Simulation summary

At the r2SCAN level, Sb2 Sr1 Zn1(100) surface (I4/mmm) (4.4 Å thick film) shows a surface formation energy of 0.46 J/m^2.
At the r2SCAN level, Cu1 Fe1 O3(0001) surface (R3̄) (18.2 Å thick film) (remark: not the ground state) shows a surface formation energy of 0.58 J/m^2.
At the MACE-MPA-0 (machine-learned potential) level, B2 Mo1 Sc1(010) surface (Amm2) (8.1 Å thick film) shows a surface formation energy of 2.91 J/m^2.
At the rigid-ion Morse (force field) level, the (001) surface of orthorhombic CaZrO3 (Pnma) (8.3 Å film) shows a surface formation energy of 1.97 J/m^2.
According to r2SCAN+rVV10, Ni1 Ru4 Zr5(101) surface (P4/mmm) (9.5 Å thick film) (remark: doubtful: it includes the strain energy of another functional's geometry) has a surface formation energy of 2.77 J/m^2.
At the vdW-DF3-opt2 level, Ni1 Si2 Y2(010) surface (C2/m) (8.3 Å thick film) (remark: doubtful: it includes the strain energy of another functional's geometry) shows a surface formation energy of 1.84 J/m^2.
At the MEAM (force field) level, Co1 Fe1 Mn1 Ni1(112̄0) surface (P3m1) (4.9 Å thick film) shows a surface formation energy of 1.95 J/m^2.
At the PBEsol level, Cd1 Pb3 Se1 Te3(010) surface (Cm) (6.6 Å thick film) shows a surface formation energy of 0.45 J/m^2.
According to r2SCAN, ordered Ga₀.₄Al₀.₆(101̄1) surface (R3̄m) (5.0 Å thick film) has a surface formation energy of 0.64 J/m^2.
According to MACE-MPA-0 (machine-learned potential), N4 Nb1 W2 Zr1(112̄0) surface (P6̄m2) (4.4 Å thick film) has a surface formation energy of 1.58 J/m^2.
According to r2SCAN, Au1 Hf1 In1(001) surface (Cmcm) (5.1 Å thick film) has a surface formation energy of 1.40 J/m^2.
At the optB86b-vdW level, Nb3 Ru1(110) surface (Cmcm) (10.4 Å thick film) (remark: doubtful: it includes the strain energy of another functional's geometry) shows a surface formation energy of 3.14 J/m^2.